r²SCAN run on Ir3 Se6 Te2 in R-3 finished: real part ε_1 of the complex permittivity for 633 nm light = 15, dielectric loss factor ε″ at 633 nm wavelength = 12
r2SCAN+rVV10 run on Y4SiAsTe2 in P2/m finished: real part ε_1 of the complex permittivity for 633 nm light = 7.4, dielectric loss factor ε″ at 633 nm wavelength = 9.2